Crystal, System, Theory, Remark, ¹⁷O C_Q [MHz]
low-density amorphous InGaZnO4 (4.75 g/cm³), "O atom (bonded to 1 In, 1 Ga and 1 Zn at 1.80 to 2.08 Å), defect-free, quenched sample 4", LAK on r2SCAN geometries, such values missed their lab check; a learned potential made the glass, 4.46